Computed values

At the r2SCAN+rVV10 level, a surface O atom (bonded to 2 Zr, and to Hf of the adsorbate; 0.1 Å below the adsorbate-free surface's top heavy atom; one of 2 alike) beside the adsorbed product of the step HfCl3* → HfCl2* + Cl* (earlier: HfCl4 dissociates at its bond to Cl) on clean (1̄11) face of ZrO₂ in the monoclinic phase (at a coverage of 0.75/nm²) (remark: the product may have lower forms) shows a length of the shortest oxygen–zirconium bond of 2.15 angstrom, a longest O–Zr bond length of 2.27 angstrom and an O(surface)-Hf(adsorbate) bond distance of 2.07 angstrom.